{"compound": "Ga2NiBa", "space_group": "Cmcm", "system": "+3.38% [001]/[010] shear strain", "method": "HSE06", "theoretical VBM–CBM gap [eV]": 0.00}
{"compound": "coesite (SiO2)", "space_group": "C2/c", "system": "(100) biaxial strain, ε_∥ = +2%, ε_⊥ = 0", "method": "PBEsol", "strong-absorption onset (α = 10 μm⁻¹) [eV]": 7.303, "reflectance R at λ = 589 nm [%]": 6.005, "index of refraction at 589 nm": 1.649, "Im(ñ) at 589 nm": 0.000, "index of refraction at 193 nm": 1.906, "Im(ñ) at 193 nm": 0.006, "measured": "unstrained SiO2 (coesite, monoclinic, C2/c): refractive index = 1.599 (at 589 nm)"}